Relaxed structures from a DFT study of Cr on Mo's site beside an adatom of H in free-standing monolayer 2H-MoTe2

They can include metastable forms and reference structures, such as a clean host or a free molecule. Learned potentials proposed many of the starting structures, and made any amorphous part.

A slab (CrHMo35Te72, net moment 3 μB), relaxed in r2SCAN+rVV10:
109
Lattice="21.2375 0 0 -10.6187 18.3922 0 0 0 20" pbc="T T F"
Te -8.705 17.297 7.429
Te 3.57 2.044 7.532
Te -0.012 2.124 7.533
Te 1.779 5.139 7.546
Te -5.237 17.352 7.535
Te 7.104 2.045 7.559
Te 10.628 2.045 7.585
Te 14.153 2.031 7.62
Te 17.679 2.011 7.65
Te -1.79 5.146 7.551
Te 5.317 5.124 7.564
Te 8.857 5.118 7.578
Te 12.39 5.109 7.597
Te 15.921 5.099 7.611
Te -3.548 8.177 7.591
Te -0.001 8.179 7.585
Te 3.545 8.189 7.572
Te 7.084 8.187 7.584
Te 10.617 8.183 7.593
Te 14.153 8.177 7.596
Te -5.306 11.231 7.587
Te -1.764 11.236 7.585
Te 1.774 11.244 7.588
Te 5.308 11.246 7.595
Te 12.379 11.246 7.599
Te 8.846 11.26 7.624
Te -7.065 14.276 7.589
Te -3.52 14.288 7.574
Te 0.013 14.298 7.587
Te 3.555 14.312 7.637
Te 7.075 14.326 7.643
Te 10.577 14.331 7.632
Te -1.742 17.36 7.571
Te 1.77 17.365 7.601
Te 5.291 17.361 7.623
Te 8.933 17.458 7.941
Cr 0.472 0.113 9.191
Mo 1.811 3.096 9.32
Mo 5.324 3.066 9.34
Mo -7.005 18.374 9.312
Mo 10.615 0.001 9.383
Mo 8.854 3.071 9.368
Mo 12.379 3.066 9.396
Mo 15.908 3.065 9.42
Mo -1.817 3.157 9.376
Mo -3.532 6.136 9.389
Mo -0.009 6.117 9.363
Mo 3.539 6.145 9.358
Mo 7.081 6.137 9.368
Mo 10.617 6.137 9.383
Mo 14.153 6.139 9.393
Mo -5.312 9.197 9.389
Mo -1.773 9.197 9.38
Mo 1.776 9.196 9.375
Mo 5.308 9.196 9.381
Mo 8.848 9.195 9.392
Mo 12.385 9.201 9.392
Mo 3.536 12.243 9.4
Mo 14.166 12.242 9.389
Mo -3.535 12.255 9.379
Mo 0.002 12.257 9.384
Mo 7.049 12.259 9.414
Mo 10.635 12.277 9.413
Mo -8.834 15.324 9.372
Mo -5.282 15.328 9.359
Mo -1.76 15.319 9.374
Mo 1.754 15.326 9.402
Mo -3.509 18.388 9.355
Mo 3.515 18.376 9.421
Mo 8.808 15.224 9.512
Mo 5.311 15.345 9.451
Mo 6.895 18.39 9.519
Te -0.01 2.002 11.057
Te 3.552 2.029 11.114
Te 7.078 2.045 11.148
Te 1.778 5.094 11.149
Te 5.307 5.101 11.147
Te -8.794 17.387 11.134
Te -5.28 17.375 11.149
Te 10.601 2.047 11.178
Te 14.13 2.047 11.205
Te 17.697 2.102 11.227
Te -1.761 5.144 11.201
Te 8.842 5.11 11.167
Te 12.379 5.116 11.184
Te 15.922 5.129 11.191
Te -3.539 8.18 11.182
Te 0.005 8.164 11.16
Te 3.538 8.164 11.17
Te 7.074 8.166 11.176
Te 10.616 8.174 11.185
Te 14.155 8.181 11.187
Te -5.299 11.238 11.185
Te -1.769 11.235 11.178
Te 1.759 11.224 11.185
Te 5.29 11.21 11.2
Te 8.849 11.235 11.189
Te 12.401 11.234 11.196
Te -7.053 14.307 11.158
Te -3.533 14.303 11.167
Te -0.013 14.294 11.186
Te 3.511 14.284 11.199
Te 10.671 14.302 11.231
Te -1.772 17.365 11.169
Te 1.726 17.365 11.201
Te 7.021 14.235 11.267
Te 8.732 17.327 11.316
Te 5.184 17.351 11.302
H 7.758 16.726 12.571

A slab (CrHMo35Te72, net moment 3 μB), relaxed in r2SCAN+rVV10:
109
Lattice="21.2375 0 0 -10.6187 18.3922 0 0 0 20" pbc="T T F"
Te 3.545 2.041 8.149
Te -1.771 5.193 8.081
Te -5.29 17.365 8.148
Te 7.088 2.044 8.159
Te 10.626 2.046 8.17
Te 14.178 2.031 8.214
Te 1.759 5.123 8.159
Te 5.306 5.11 8.162
Te 8.853 5.11 8.162
Te 12.4 5.097 8.19
Te 15.946 5.096 8.191
Te -3.546 8.182 8.179
Te 0.006 8.191 8.165
Te 3.546 8.181 8.154
Te 7.082 8.176 8.165
Te 10.618 8.171 8.166
Te 14.157 8.167 8.166
Te -5.308 11.238 8.156
Te -1.769 11.246 8.154
Te 1.768 11.243 8.16
Te 5.314 11.241 8.175
Te 8.842 11.249 8.189
Te 12.386 11.236 8.175
Te -7.071 14.291 8.163
Te -3.536 14.303 8.162
Te 0 14.305 8.166
Te 3.534 14.291 8.2
Te 7.07 14.321 8.221
Te 10.615 14.307 8.177
Te -8.816 17.346 8.165
Te 5.251 17.331 8.195
Te -1.766 17.368 8.155
Te 1.762 17.372 8.203
Te -0.025 2.026 8.266
Te 17.749 1.989 8.336
Te 8.839 17.422 8.341
Mo 5.313 3.057 9.949
Mo 10.591 0.008 9.969
Mo 12.386 3.045 9.986
Mo 1.829 3.101 9.958
Mo 8.854 3.068 9.958
Mo 15.906 3.091 10.016
Mo -1.739 3.331 9.987
Mo -3.51 6.134 9.975
Mo -0.027 6.146 9.958
Mo 3.532 6.146 9.951
Mo 7.081 6.13 9.954
Mo 10.616 6.131 9.963
Mo 14.175 6.138 9.974
Mo -1.765 9.217 9.956
Mo 1.782 9.206 9.953
Mo 5.31 9.194 9.961
Mo 8.851 9.191 9.965
Mo 12.388 9.186 9.963
Mo 15.915 9.208 9.961
Mo 3.531 12.236 9.973
Mo -7.065 12.252 9.96
Mo -3.538 12.257 9.954
Mo -0.006 12.261 9.958
Mo 7.063 12.26 9.99
Mo 10.626 12.265 9.975
Mo -5.304 15.328 9.954
Mo -1.767 15.328 9.957
Mo 1.75 15.31 9.982
Mo 5.272 15.322 10.026
Mo 8.871 15.263 10.018
Mo 12.406 15.286 9.972
Cr -10.439 18.324 9.976
Mo -7.031 18.39 9.954
Mo -3.529 18.386 9.951
Mo 3.528 18.372 10.023
Mo 6.889 18.257 10.12
Te 0.001 2.038 11.682
Te 7.08 2.043 11.744
Te 17.765 2.11 11.741
Te 5.304 5.107 11.739
Te -3.541 8.199 11.747
Te 0.009 8.195 11.744
Te -3.539 14.302 11.746
Te 8.991 17.375 11.731
Te 3.555 2.043 11.756
Te 10.6 2.047 11.771
Te 14.146 2.053 11.805
Te 1.767 5.127 11.751
Te 8.844 5.109 11.754
Te 12.389 5.113 11.757
Te 15.94 5.141 11.786
Te 3.54 8.173 11.754
Te 7.079 8.166 11.754
Te 10.619 8.17 11.76
Te 14.158 8.181 11.764
Te -5.302 11.242 11.759
Te -1.773 11.245 11.756
Te 1.753 11.227 11.76
Te 5.302 11.218 11.773
Te 8.853 11.229 11.764
Te 12.4 11.229 11.756
Te 3.489 14.242 11.786
Te -7.054 14.289 11.761
Te -0.024 14.292 11.765
Te 7.075 14.286 11.807
Te 10.654 14.278 11.8
Te -8.783 17.35 11.771
Te -5.286 17.366 11.755
Te -1.788 17.365 11.76
Te 1.695 17.36 11.778
Te -1.753 5.223 11.864
Te 5.06 17.233 11.919
H 6.865 18.08 11.853

A slab (CrHMo35Te72, net moment 5 μB), relaxed in r2SCAN+rVV10:
109
Lattice="21.2375 0 0 -10.6187 18.3922 0 0 0 20" pbc="T T F"
Te -0.006 2.216 7.42
Te -8.699 17.278 7.417
Te 7.109 2.045 7.524
Te 3.576 2.064 7.469
Te 5.325 5.134 7.524
Te 8.863 5.117 7.537
Te -1.793 5.172 7.505
Te 1.793 5.175 7.497
Te 0.001 8.197 7.544
Te 3.548 8.205 7.529
Te -1.764 11.242 7.543
Te -7.035 14.253 7.504
Te -3.518 14.294 7.543
Te -5.239 17.357 7.497
Te -1.738 17.362 7.529
Te 10.634 2.043 7.551
Te 14.162 2.022 7.583
Te 17.698 1.995 7.62
Te 12.394 5.104 7.562
Te 15.925 5.091 7.575
Te -3.549 8.183 7.553
Te 7.086 8.188 7.55
Te 10.618 8.182 7.562
Te 14.154 8.172 7.551
Te -5.306 11.227 7.553
Te 5.306 11.246 7.571
Te 12.371 11.246 7.574
Te 1.773 11.253 7.555
Te 8.831 11.253 7.582
Te 0.013 14.301 7.555
Te 3.554 14.313 7.611
Te 7.054 14.307 7.597
Te 10.578 14.331 7.622
Te 5.3 17.348 7.598
Te 1.774 17.364 7.571
Te 8.991 17.452 8.007
Cr 0.525 0.299 9.111
Mo 3.619 0.019 9.26
Mo 10.613 -0.002 9.348
Mo 1.826 3.124 9.26
Mo 5.319 3.07 9.295
Mo 8.859 3.074 9.331
Mo -1.794 3.178 9.322
Mo -3.53 6.142 9.349
Mo -0.005 6.135 9.317
Mo 7.092 6.135 9.331
Mo 10.619 6.13 9.347
Mo 3.549 6.166 9.317
Mo -1.773 9.208 9.342
Mo 1.779 9.204 9.339
Mo 5.305 9.191 9.348
Mo -7.065 12.264 9.349
Mo -3.531 12.252 9.342
Mo -8.76 15.251 9.321
Mo -5.307 15.319 9.316
Mo -1.758 15.33 9.339
Mo -3.503 18.383 9.316
Mo 12.39 3.06 9.36
Mo 15.916 3.055 9.382
Mo 14.158 6.139 9.355
Mo 8.844 9.201 9.36
Mo 12.396 9.192 9.355
Mo 15.919 9.191 9.351
Mo 3.531 12.246 9.372
Mo -0.004 12.259 9.351
Mo 7.052 12.254 9.391
Mo 10.603 12.255 9.382
Mo 1.752 15.327 9.372
Mo 5.314 15.329 9.432
Mo 3.519 18.372 9.391
Mo 8.731 15.176 9.5
Mo 6.892 18.368 9.5
Te 0.01 2.06 11.028
Te -8.827 17.369 11.03
Te 3.547 2.047 11.072
Te 7.076 2.046 11.103
Te 10.605 2.047 11.141
Te 1.787 5.113 11.098
Te 5.31 5.105 11.103
Te 8.847 5.107 11.135
Te 12.385 5.112 11.146
Te 15.928 5.123 11.149
Te -3.538 8.184 11.143
Te 0.005 8.173 11.12
Te 3.536 8.17 11.14
Te 7.076 8.161 11.141
Te 10.62 8.17 11.145
Te -5.301 11.236 11.142
Te -1.772 11.238 11.146
Te 12.4 11.233 11.149
Te -3.538 14.31 11.12
Te -5.296 17.382 11.098
Te -1.774 17.369 11.139
Te 14.14 2.045 11.173
Te 17.723 2.105 11.178
Te -1.755 5.158 11.155
Te 14.159 8.175 11.156
Te 1.753 11.227 11.153
Te 5.284 11.202 11.168
Te 8.841 11.224 11.173
Te -7.029 14.292 11.155
Te -0.02 14.296 11.153
Te 3.501 14.282 11.175
Te 10.686 14.298 11.176
Te 1.725 17.367 11.169
Te 6.992 14.206 11.283
Te 5.181 17.344 11.282
Te 8.727 17.299 11.287
H 7.778 16.751 12.583

A slab (CrHMo35Te72, net moment 1 μB), relaxed in r2SCAN+rVV10:
109
Lattice="21.2375 0 0 -10.6187 18.3922 0 0 0 20" pbc="T T F"
Te 3.54 2.035 8.172
Te 7.083 2.04 8.166
Te 10.619 2.045 8.184
Te 14.151 2.034 8.218
Te -1.772 5.119 8.168
Te 1.768 5.104 8.16
Te 5.307 5.106 8.172
Te 8.848 5.11 8.17
Te 12.386 5.105 8.185
Te 15.925 5.103 8.213
Te -3.54 8.17 8.172
Te 0.003 8.165 8.176
Te 3.546 8.171 8.164
Te 7.082 8.176 8.165
Te 10.616 8.177 8.175
Te 14.154 8.172 8.173
Te -5.303 11.229 8.167
Te -1.763 11.232 8.161
Te 1.773 11.232 8.161
Te 5.317 11.242 8.179
Te 12.388 11.243 8.172
Te 8.846 11.254 8.187
Te -7.056 14.286 8.162
Te -3.528 14.294 8.164
Te 0.006 14.296 8.172
Te 3.542 14.3 8.197
Te 7.075 14.321 8.189
Te 10.616 14.325 8.198
Te -8.807 17.348 8.191
Te -5.28 17.356 8.156
Te -1.763 17.363 8.163
Te 1.757 17.366 8.184
Te -0.021 2.005 8.276
Te 17.675 2.04 8.265
Te 5.29 17.367 8.252
Te 8.858 17.445 8.35
Mo 1.811 3.101 9.979
Mo 5.314 3.056 9.961
Mo 8.842 3.067 9.966
Mo 12.377 3.067 9.991
Mo 15.899 3.073 10.028
Mo 19.414 3.151 10.015
Mo -3.52 6.149 9.984
Mo 0.004 6.117 9.97
Mo 3.53 6.133 9.962
Mo 7.079 6.135 9.962
Mo 10.613 6.132 9.97
Mo 14.143 6.144 9.981
Mo -5.309 9.192 9.966
Mo -1.772 9.198 9.962
Mo 1.779 9.196 9.959
Mo 5.314 9.191 9.964
Mo 8.843 9.197 9.967
Mo 12.389 9.201 9.967
Mo 0.005 12.249 9.961
Mo 3.531 12.241 9.97
Mo -7.066 12.251 9.965
Mo -3.529 12.251 9.959
Mo 7.072 12.277 9.985
Mo 10.63 12.265 9.976
Mo -8.796 15.29 9.978
Mo -5.292 15.315 9.961
Mo -1.765 15.32 9.961
Mo 1.756 15.322 9.979
Mo 5.305 15.298 10.014
Mo 8.828 15.277 10.015
Cr -10.449 18.343 10.002
Mo -7.015 18.378 9.967
Mo -3.524 18.382 9.96
Mo -0.015 18.384 9.973
Mo 3.483 18.376 10.016
Mo 17.582 0.027 10.129
Te 0.012 2.021 11.727
Te 5.307 5.106 11.75
Te 0.008 8.177 11.749
Te 8.989 17.387 11.731
H 17.516 0.034 11.841
Te 3.557 2.035 11.764
Te 7.079 2.037 11.757
Te 10.596 2.042 11.768
Te 14.118 2.045 11.807
Te 17.695 2.208 11.844
Te 1.778 5.118 11.779
Te 8.84 5.111 11.76
Te 12.374 5.12 11.775
Te -1.753 5.168 11.81
Te 15.915 5.156 11.781
Te -3.537 8.193 11.77
Te 3.543 8.171 11.757
Te 7.079 8.172 11.762
Te 10.615 8.179 11.76
Te 14.153 8.189 11.768
Te -5.298 11.234 11.759
Te -1.765 11.234 11.759
Te 1.763 11.223 11.764
Te 5.307 11.225 11.765
Te 8.853 11.239 11.763
Te 12.398 11.238 11.765
Te -7.039 14.28 11.773
Te -3.528 14.292 11.755
Te -0.012 14.286 11.762
Te 3.505 14.26 11.778
Te 7.074 14.286 11.822
Te 10.65 14.297 11.781
Te -8.766 17.343 11.772
Te 5.13 17.27 11.842
Te -5.271 17.353 11.768
Te -1.778 17.358 11.764
Te 1.704 17.351 11.794

A slab (CrHMo35Te72, charge +1), relaxed in r2SCAN+rVV10:
109
Lattice="21.2375 0 0 -10.6187 18.3922 0 0 0 20" pbc="T T F"
Te 0.003 2.028 8.246
Te 7.082 2.045 8.172
Te 10.622 2.047 8.179
Te 14.162 2.039 8.212
Te 3.545 2.051 8.17
Te -1.768 5.115 8.18
Te 1.773 5.12 8.165
Te 5.312 5.112 8.169
Te 8.849 5.109 8.17
Te 12.388 5.103 8.184
Te 15.928 5.104 8.197
Te -3.541 8.17 8.178
Te 0.002 8.174 8.175
Te 3.544 8.175 8.167
Te 7.08 8.172 8.168
Te 10.617 8.171 8.171
Te 14.156 8.169 8.171
Te -5.31 11.235 8.17
Te -1.768 11.239 8.168
Te 1.771 11.238 8.171
Te 5.312 11.236 8.18
Te 8.842 11.238 8.183
Te 12.387 11.237 8.176
Te -7.073 14.299 8.162
Te -3.54 14.306 8.176
Te 0.004 14.306 8.177
Te 3.541 14.303 8.199
Te 7.066 14.3 8.195
Te 10.614 14.299 8.188
Te -8.87 17.382 8.243
Te -5.301 17.367 8.157
Te -1.767 17.373 8.171
Te 1.771 17.374 8.197
Te 17.698 2.029 8.26
Te 5.307 17.367 8.252
Te 8.853 17.383 8.306
Cr 0.013 0.021 10.011
Mo 3.596 0.017 9.973
Mo 10.608 0.005 9.978
Mo 14.137 0 10.02
Mo -1.773 3.114 10.013
Mo 1.808 3.105 9.983
Mo 5.312 3.07 9.967
Mo 8.85 3.067 9.969
Mo 12.384 3.064 9.99
Mo 15.913 3.08 10.018
Mo -3.534 6.135 9.985
Mo 0.006 6.131 9.975
Mo 3.541 6.136 9.967
Mo 7.08 6.132 9.965
Mo 10.615 6.13 9.97
Mo 14.153 6.136 9.978
Mo -1.77 9.199 9.967
Mo 1.775 9.196 9.965
Mo 5.312 9.19 9.968
Mo 8.846 9.19 9.969
Mo 12.389 9.191 9.967
Mo 15.923 9.193 9.968
Mo 3.536 12.247 9.977
Mo -7.075 12.263 9.968
Mo -3.539 12.256 9.964
Mo 0 12.258 9.968
Mo 7.073 12.257 9.988
Mo 10.618 12.252 9.977
Mo -5.318 15.332 9.967
Mo -1.767 15.331 9.968
Mo 1.764 15.324 9.986
Mo 5.305 15.303 10.019
Mo 8.834 15.256 10.015
Mo 12.41 15.275 9.983
Mo -3.54 18.387 9.966
Mo 7.034 18.389 10.11
Te -8.826 17.374 11.737
Te 0.031 2.048 11.76
Te 7.08 2.044 11.76
Te 10.603 2.048 11.776
Te 3.561 2.053 11.777
Te 14.132 2.058 11.809
Te 17.7 2.176 11.826
Te 1.783 5.133 11.782
Te 5.314 5.114 11.761
Te 8.845 5.11 11.764
Te 12.378 5.119 11.773
Te 15.916 5.149 11.79
Te -1.754 5.158 11.8
Te -3.54 8.189 11.768
Te 0.004 8.184 11.761
Te 3.542 8.174 11.764
Te 7.08 8.168 11.766
Te 10.617 8.172 11.765
Te 14.154 8.182 11.77
Te -5.307 11.238 11.763
Te -1.771 11.24 11.764
Te 1.761 11.229 11.768
Te 5.304 11.219 11.774
Te 8.85 11.222 11.772
Te 12.396 11.229 11.764
Te -7.057 14.291 11.784
Te -3.54 14.303 11.756
Te -0.014 14.296 11.77
Te 3.508 14.265 11.789
Te 7.068 14.265 11.822
Te 10.645 14.266 11.795
Te 5.164 17.285 11.843
Te 8.994 17.312 11.772
Te -5.292 17.365 11.778
Te -1.781 17.369 11.768
Te 1.721 17.363 11.792
H 7.037 18.323 11.84

A slab (CrHMo35Te72, charge +1), relaxed in r2SCAN+rVV10:
109
Lattice="21.2375 0 0 -10.6187 18.3922 0 0 0 20" pbc="T T F"
Te 3.548 2.048 7.526
Te 7.082 2.044 7.514
Te 10.616 2.046 7.507
Te 14.155 2.041 7.539
Te 17.685 2.065 7.51
Te -1.771 5.12 7.519
Te 1.775 5.122 7.508
Te 5.311 5.11 7.514
Te 8.849 5.108 7.513
Te 12.386 5.108 7.51
Te 15.922 5.116 7.516
Te -3.541 8.174 7.512
Te 0.002 8.174 7.517
Te 3.543 8.176 7.515
Te 7.081 8.17 7.507
Te 10.617 8.171 7.509
Te 14.156 8.173 7.513
Te -5.309 11.237 7.511
Te -1.767 11.24 7.513
Te 1.773 11.241 7.508
Te 5.309 11.23 7.511
Te 8.846 11.238 7.539
Te 12.392 11.231 7.515
Te -7.069 14.297 7.517
Te -3.538 14.306 7.516
Te 0.003 14.306 7.508
Te 3.552 14.312 7.545
Te 7.063 14.282 7.49
Te 10.631 14.283 7.508
Te -5.295 17.368 7.507
Te -1.766 17.372 7.514
Te 1.761 17.375 7.512
Te 5.281 17.368 7.491
Te 0.008 2.048 7.566
Te -8.84 17.373 7.564
Te 8.867 17.382 7.672
Mo 3.593 0.004 9.326
Mo 7.083 -0.002 9.311
Mo 10.62 0.009 9.31
Cr 0.125 0.071 9.342
Mo 17.537 0.063 9.336
Mo 1.801 3.109 9.327
Mo 5.318 3.07 9.315
Mo 8.852 3.062 9.308
Mo 12.373 3.069 9.312
Mo 15.935 3.083 9.323
Mo 19.434 3.092 9.327
Mo 0.007 6.128 9.316
Mo 3.541 6.134 9.312
Mo 7.078 6.134 9.308
Mo 10.621 6.132 9.307
Mo 14.153 6.13 9.31
Mo 17.691 6.136 9.315
Mo -5.31 9.195 9.308
Mo -1.772 9.195 9.308
Mo 1.772 9.202 9.308
Mo 5.318 9.192 9.309
Mo 8.846 9.18 9.311
Mo 12.386 9.191 9.309
Mo 3.545 12.241 9.312
Mo -3.541 12.26 9.307
Mo 0.008 12.266 9.306
Mo 7.052 12.271 9.322
Mo 10.638 12.26 9.322
Mo 14.16 12.252 9.314
Mo 8.823 15.158 9.335
Mo -5.308 15.334 9.314
Mo -1.763 15.325 9.307
Mo 1.756 15.341 9.312
Mo 12.396 15.283 9.325
Mo 5.355 15.353 9.323
Mo 3.534 18.364 9.323
Te 8.868 17.382 10.82
Te 7.087 2.044 11.107
Te 10.612 2.047 11.112
Te 14.144 2.047 11.1
Te 0.016 2.073 11.1
Te 3.559 2.054 11.119
Te 17.676 2.086 11.147
Te -1.772 5.133 11.12
Te 1.781 5.136 11.128
Te 5.315 5.115 11.108
Te 8.849 5.109 11.1
Te 12.382 5.112 11.108
Te 15.917 5.128 11.116
Te -3.541 8.181 11.108
Te 0.002 8.181 11.104
Te 3.542 8.178 11.104
Te 7.079 8.167 11.111
Te 10.618 8.168 11.108
Te 14.157 8.174 11.104
Te -5.303 11.234 11.107
Te -1.766 11.241 11.1
Te 1.768 11.24 11.109
Te 5.3 11.221 11.117
Te 8.845 11.226 11.098
Te 12.399 11.221 11.115
Te -7.059 14.29 11.119
Te -3.532 14.302 11.102
Te -0.001 14.303 11.109
Te 3.542 14.305 11.087
Te 10.644 14.266 11.146
Te -8.814 17.367 11.101
Te -5.28 17.365 11.126
Te -1.765 17.37 11.103
Te 1.749 17.371 11.117
Te 7.049 14.267 11.161
Te 5.26 17.362 11.162
H 8.823 17.357 12.51

A slab (CrHMo35Te72, charge +1), relaxed in r2SCAN+rVV10:
109
Lattice="21.2375 0 0 -10.6187 18.3922 0 0 0 20" pbc="T T F"
Te 3.543 2.042 8.203
Te 7.081 2.044 8.19
Te 10.622 2.046 8.179
Te 14.163 2.044 8.2
Te 17.702 2.041 8.222
Te -1.773 5.121 8.188
Te 1.77 5.111 8.189
Te 5.312 5.108 8.188
Te 8.852 5.108 8.178
Te 12.392 5.108 8.184
Te 15.93 5.106 8.2
Te -3.543 8.174 8.187
Te 0.001 8.169 8.196
Te 3.544 8.174 8.179
Te 7.084 8.172 8.174
Te 10.622 8.173 8.178
Te 14.158 8.172 8.18
Te -5.311 11.239 8.184
Te -1.77 11.24 8.18
Te 1.771 11.24 8.178
Te 5.313 11.238 8.179
Te 8.852 11.24 8.189
Te 12.39 11.24 8.191
Te -7.074 14.303 8.187
Te -3.543 14.307 8.193
Te 0.001 14.306 8.18
Te 3.546 14.309 8.198
Te 7.078 14.305 8.19
Te 10.622 14.303 8.204
Te -5.304 17.368 8.187
Te -1.769 17.373 8.184
Te 1.769 17.375 8.188
Te 5.298 17.368 8.188
Te -0.005 2.023 8.309
Te -8.873 17.385 8.296
Te 8.865 17.387 8.31
Mo 3.599 0.014 10.014
Mo 10.617 0.007 9.979
Mo 17.619 0.003 10.029
Mo -1.811 3.133 10.028
Mo 1.822 3.113 10.021
Mo 5.314 3.068 9.992
Mo 8.855 3.067 9.978
Mo 12.385 3.065 9.983
Mo 15.927 3.067 10.004
Mo -3.536 6.137 9.993
Mo -0.002 6.12 9.996
Mo 3.541 6.138 9.983
Mo 7.084 6.134 9.975
Mo 10.62 6.131 9.975
Mo 14.157 6.135 9.983
Mo -1.774 9.201 9.98
Mo 1.779 9.199 9.977
Mo 5.317 9.193 9.973
Mo 8.85 9.191 9.975
Mo 12.391 9.191 9.978
Mo 15.922 9.195 9.979
Mo -7.073 12.262 9.986
Mo -3.539 12.256 9.979
Mo 0.001 12.262 9.976
Mo 3.542 12.253 9.978
Mo 7.075 12.258 9.984
Mo 10.62 12.258 9.993
Mo -5.316 15.332 9.992
Mo -1.764 15.33 9.979
Mo 1.764 15.33 9.981
Mo 5.318 15.335 9.997
Mo 8.835 15.26 10.023
Mo 12.406 15.271 10.015
Mo -3.537 18.388 9.986
Mo 3.537 18.387 9.994
Cr 21.232 0.005 10.077
H 20.786 0.256 11.721
Te 7.094 2.046 11.778
Te 10.617 2.047 11.779
Te 14.143 2.046 11.787
Te 3.575 2.053 11.815
Te 17.679 2.055 11.82
Te 0.016 2.196 11.82
Te 5.322 5.12 11.776
Te 8.853 5.112 11.772
Te 12.384 5.112 11.776
Te 15.919 5.122 11.787
Te -1.782 5.165 11.825
Te 1.79 5.158 11.811
Te -3.545 8.189 11.78
Te 0.003 8.188 11.772
Te 3.549 8.185 11.774
Te 7.083 8.172 11.773
Te 10.619 8.171 11.772
Te 14.156 8.175 11.779
Te -5.305 11.235 11.778
Te -1.767 11.243 11.776
Te 1.769 11.24 11.774
Te 5.306 11.227 11.775
Te 8.846 11.224 11.777
Te 12.395 11.226 11.778
Te -7.053 14.282 11.808
Te -3.531 14.301 11.773
Te -0.001 14.302 11.776
Te 3.53 14.296 11.773
Te 7.048 14.264 11.812
Te 10.629 14.271 11.816
Te -8.804 17.346 11.773
Te 8.724 17.282 11.823
Te -5.274 17.361 11.807
Te -1.762 17.37 11.778
Te 1.754 17.369 11.78
Te 5.255 17.354 11.826

A slab (CrHMo35Te72, charge +1, net moment 2 μB), relaxed in r2SCAN+rVV10:
109
Lattice="21.2375 0 0 -10.6187 18.3922 0 0 0 20" pbc="T T F"
Te 7.105 2.047 7.54
Te 0.006 2.106 7.488
Te 3.573 2.06 7.506
Te 1.784 5.137 7.534
Te 5.327 5.125 7.539
Te 3.547 8.189 7.549
Te -8.79 17.339 7.485
Te -5.276 17.365 7.533
Te -1.752 17.366 7.549
Te 10.633 2.045 7.558
Te 14.171 2.04 7.594
Te 17.689 2.002 7.609
Te -1.784 5.111 7.564
Te 8.865 5.116 7.553
Te 12.396 5.108 7.57
Te 15.927 5.099 7.577
Te -3.543 8.17 7.57
Te -0.002 8.179 7.555
Te 7.09 8.182 7.56
Te 10.624 8.178 7.569
Te 14.159 8.172 7.573
Te -5.313 11.235 7.569
Te -1.768 11.238 7.562
Te 1.774 11.243 7.564
Te 5.313 11.243 7.569
Te 8.854 11.247 7.595
Te 12.381 11.239 7.578
Te -7.083 14.288 7.566
Te -3.535 14.297 7.556
Te 0.007 14.303 7.563
Te 3.555 14.312 7.6
Te 7.08 14.309 7.609
Te 10.581 14.312 7.61
Te 1.778 17.369 7.571
Te 5.316 17.364 7.608
Te 8.896 17.393 7.801
Cr 0.263 0.147 9.195
Mo 3.568 0.026 9.307
Mo 7.098 0.003 9.337
Mo 1.81 3.074 9.307
Mo 5.323 3.071 9.325
Mo 8.859 3.071 9.347
Mo 0.004 6.13 9.345
Mo 3.554 6.143 9.338
Mo 7.091 6.131 9.347
Mo -5.307 15.328 9.345
Mo 10.621 0.003 9.357
Mo 12.387 3.065 9.369
Mo 15.942 3.073 9.393
Mo 19.462 3.068 9.367
Mo 10.625 6.132 9.361
Mo 14.162 6.129 9.371
Mo 17.692 6.126 9.369
Mo -5.309 9.195 9.367
Mo -1.768 9.194 9.358
Mo 1.772 9.192 9.352
Mo 5.313 9.194 9.357
Mo 8.852 9.19 9.37
Mo 12.39 9.194 9.371
Mo 3.541 12.249 9.372
Mo -3.539 12.259 9.358
Mo 0.001 12.261 9.359
Mo 7.065 12.252 9.387
Mo 10.633 12.265 9.394
Mo 14.155 12.254 9.37
Mo -1.768 15.327 9.352
Mo 1.761 15.329 9.372
Mo 5.321 15.331 9.414
Mo 12.388 15.317 9.367
Mo 3.529 18.381 9.387
Mo 17.6 0.013 9.475
Mo 8.814 15.23 9.476
Te 0.028 2.011 11.087
Te 7.085 2.048 11.132
Te 3.559 2.052 11.119
Te 1.787 5.102 11.126
Te 5.318 5.107 11.132
Te 8.852 5.108 11.149
Te 0.005 8.168 11.148
Te 3.541 8.168 11.148
Te -3.54 14.309 11.147
Te -8.861 17.408 11.09
Te -5.305 17.386 11.126
Te -1.773 17.371 11.147
Te 10.611 2.045 11.156
Te 14.148 2.05 11.173
Te 17.704 2.079 11.216
Te -1.758 5.119 11.156
Te 12.387 5.111 11.163
Te 15.926 5.123 11.179
Te -3.534 8.176 11.161
Te 7.079 8.163 11.154
Te 10.622 8.167 11.165
Te 14.162 8.174 11.166
Te -5.303 11.24 11.162
Te -1.769 11.238 11.155
Te 1.762 11.227 11.157
Te 5.295 11.212 11.173
Te 8.851 11.223 11.173
Te 12.402 11.226 11.178
Te 7.026 14.231 11.234
Te -7.063 14.307 11.156
Te -0.012 14.301 11.158
Te 3.516 14.289 11.173
Te 10.656 14.288 11.217
Te 1.742 17.368 11.171
Te 5.223 17.357 11.234
Te 8.745 17.306 11.32
H 7.696 16.705 12.515
